formula & space group & case & theory & remark & result \\
\hline
wurtzite-derived MgGeN2 & - & Ge_i & HSE06 & further charges may be stable & (4+/2+) transition level above the valence band 2.02 eV; (4+/2+) transition level below the conduction band 2.12 eV \\
ScSe2 & C2/m, #12 & As_Se, 4i site at (0.46, 0, 0.79) & HSE06 & - & (0/-) acceptor level above the valence band 0.71 eV; (0/-) acceptor level below the conduction band 0.19 eV \\
Sc2KF7 & Cmmm, #65 & Hf_Sc & r²SCAN with HSE06 band edges & further charges may be stable & (+/0) donor level above the valence band 6.82 eV; (+/0) donor level below the conduction band 1.52 eV \\
VAlO4 & P-1, #2 & vanadium on the aluminum site, 2i site at (0.25, 0.8, 0.09) & r²SCAN with HSE06 band edges & - & (2+/+) double donor level above the valence band 1.57 eV; (2+/+) double donor level below the conduction band 3.15 eV; (+/0) donor level above the valence band 2.56 eV; (+/0) donor level below the conduction band 2.16 eV; (0/-) acceptor level above the valence band 3.66 eV; (0/-) acceptor level below the conduction band 1.06 eV \\
ZnO & - & As_O & r²SCAN with HSE06 band edges & - & (+/0) donor level above the valence band 1.44 eV; (+/0) donor level below the conduction band 1.09 eV \\
TaGaSr2O6 & I4/m, #87 & W_Ta & r²SCAN with HSE06 band edges & further charges may be stable & (+/0) donor level above the valence band 4.06 eV; (+/0) donor level below the conduction band 1.60 eV; (0/-) acceptor level above the valence band 4.49 eV; (0/-) acceptor level below the conduction band 1.17 eV; (-/2-) double acceptor level above the valence band 5.49 eV; (-/2-) double acceptor level below the conduction band 0.17 eV \\
BaCaMgSbP & Cmc21 & O on P's site & DD-RSH-CAM & - & (+/0) donor level above the valence band 0.96 eV; (+/0) donor level below the conduction band 0.47 eV \\
TiBa4N4 & P-1, #2 & La_Ba, 2i site at (0.21, 0.01, 0.06) & r²SCAN with HSE06 band edges & further charges may be stable & (+/0) donor level above the valence band 1.66 eV \\
La2BaO4 & Fd-3m, #227 & N_O & r²SCAN with HSE06 band edges & - & (0/-) acceptor level above the valence band 2.21 eV; (0/-) acceptor level below the conduction band 2.63 eV \\
VYO4 & I4_1/amd, #141 & N_O & r²SCAN with HSE06 band edges & further charges may be stable & (3+/2+) triple donor level above the valence band 0.81 eV \\
AlGa3P4 & P-43m, #215 & Ga_i & r²SCAN with HSE06 band edges & further charges may be stable & (3+/+) transition level above the valence band 0.74 eV; (3+/+) transition level below the conduction band 1.56 eV \\
Sr2MgUO6 & P21/c & Mg vacancy & HSE06 & - & (4+/2+) transition level above the valence band 0.03 eV; (4+/2+) transition level below the conduction band 4.00 eV; (2+/+) double donor level above the valence band 0.80 eV; (2+/+) double donor level below the conduction band 3.24 eV; (+/0) donor level above the valence band 0.90 eV; (+/0) donor level below the conduction band 3.14 eV \\